DFT results

PBE0-D3(BJ)/SMD//B3LYP-D4 run on the aqueous cleavage of the Ge-N bond of Ge(OH)3-NH2 (a cluster model of the oxidised surface of a nitride of Ge) by OH⁻, 3 further explicit waters, etchant at 1 mol/L, associative path (remark: this method missed its lab check) finished: Gibbs energy of the third intermediate relative to the separated reactants (adduct, 25 °C) = -12.4 kJ/mol, Gibbs energy of the fourth transition state relative to the separated reactants (Ge-N breaks, 25 °C) = -7.2 kJ/mol, Gibbs energy of the product complex relative to the separated reactants (25 °C) = -28.5 kJ/mol
ωB97M-V/SMD//B3LYP-D4 run on rupture of the Si–N linkage upon HF2⁻ attack on Si(NH2)2F–NHSiH3 (a molecular model of silicon nitride) in aqueous media, 4 added explicit waters, c(etchant) = 1 mol/L, along the associative path (remark: this method missed its lab check) finished: Gibbs energy of the third intermediate relative to the separated reactants (adduct, 25 °C) = -11.6 kJ/mol, Gibbs energy of the fourth transition state relative to the separated reactants (H transfer, 25 °C) = 2.7 kJ/mol, Gibbs energy of the fourth intermediate relative to the separated reactants (adduct, 25 °C) = -2.1 kJ/mol, Gibbs energy of the fifth transition state relative to the separated reactants (H transfer, 25 °C) = 15.7 kJ/mol, Gibbs energy of the fifth intermediate relative to the separated reactants (adduct, 25 °C) = 9.0 kJ/mol, Gibbs energy of the sixth transition state relative to the separated reactants (Si-N breaks, 25 °C) = 11.8 kJ/mol
r²SCAN-D4/SMD//B3LYP-D4 run on Si-O bond breaking by H2F3⁻(aq) in SiO2 modeled as a Si(OH)F2-OSiH3 cluster, 3 added explicit waters, c(etchant) = 1 mol/L, along the associative path (remark: this method missed its lab check) finished: Gibbs energy of the third intermediate relative to the separated reactants (adduct, 25 °C) = -32.5 kJ/mol, Gibbs energy of the fourth intermediate relative to the separated reactants (adduct, 25 °C) = -31.9 kJ/mol, Gibbs energy of the fifth transition state relative to the separated reactants (Si-O breaks and H transfer, 25 °C) = -4.9 kJ/mol, Gibbs energy of the product complex relative to the separated reactants (25 °C) = -51.4 kJ/mol
PBE0-D3(BJ)/SMD//B3LYP-D4 run on aqueous reaction of HF with Si(NH2)2F–NHSiH3 (a molecular model of silicon nitride) to cleave the Si–N linkage, 3 added explicit waters, c(etchant) = 1 mol/L, along the associative path (remark: this method missed its lab check) finished: Gibbs energy of the third intermediate relative to the separated reactants (adduct, 25 °C) = -76.4 kJ/mol, Gibbs energy of the fourth intermediate relative to the separated reactants (adduct, 25 °C) = -35.6 kJ/mol, Gibbs energy of the fifth transition state relative to the separated reactants (H transfer, 25 °C) = -31.7 kJ/mol, Gibbs energy of the fifth intermediate relative to the separated reactants (adduct, 25 °C) = -42.1 kJ/mol, Gibbs energy of the sixth transition state relative to the separated reactants (Si-N breaks, 25 °C) = -24.7 kJ/mol, Gibbs energy of the product complex relative to the separated reactants (25 °C) = -100.0 kJ/mol